1. tetragonal rubidium bismuth arsenide Rb6BiAs (#123): MACE-MPA-0 (machine-learned potential) enthalpy of formation -0.25 eV/atom
2. tetragonal LuNbO2Se2 (#115): LDA enthalpy of formation -1.53 eV/atom
3. In2GaAs3 (P3m1): PBE (remark: doubtful: it includes the strain energy of another functional's geometry) enthalpy of formation -0.24 eV/atom
4. orthorhombic Ti2Nb3C2N3 (#38): PBE enthalpy of formation -0.81 eV/atom
5. hexagonal Hf3P2S3 (#189): PBE (remark: doubtful: it includes the strain energy of another functional's geometry) enthalpy of formation -1.13 eV/atom
6. trigonal TiSi3C4 (#156): MACE-MPA-0 (machine-learned potential) enthalpy of formation -0.18 eV/atom
7. cubic intermetallic InPtAgGa (#216): PBE enthalpy of formation -0.06 eV/atom
8. cubic Si4Ge3C (#215): PBEsol enthalpy of formation 0.20 eV/atom
9. hexagonal hafnium molybdenum nitride HfMo2N3 (#194): PBE enthalpy of formation -0.66 eV/atom
10. monoclinic Al8C3Si3 (#12): PBE+D3 (remark: doubtful: it includes the strain energy of another functional's geometry) enthalpy of formation 0.18 eV/atom
11. orthorhombic NaLiB2Br8 (#38): PBEsol enthalpy of formation -0.96 eV/atom
12. monoclinic lithium tantalum niobium oxide Li2TaNbO6 (#5): LDA enthalpy of formation -2.88 eV/atom
13. polar orthorhombic ZrO2: r²SCAN (remark: doubtful: it includes the strain energy of another functional's geometry) enthalpy of formation -3.78 eV/atom; vs experiment: ZrO2 (phase not stated): formation enthalpy -1097.5 kJ/mol (298 K)
14. GaB3N2P2 (Cm): revPBE+D3(BJ) (remark: doubtful: it includes the strain energy of another functional's geometry) enthalpy of formation -0.18 eV/atom
15. Zr3Al (Pm-3n): PET-OMAD-S (machine-learned potential) enthalpy of formation -0.26 eV/atom
16. rhombohedral manganese chromium titanium oxide MnCrTi2O6 (#146): PBE (remark: not the ground state; doubtful: it includes the strain energy of another functional's geometry) enthalpy of formation -2.56 eV/atom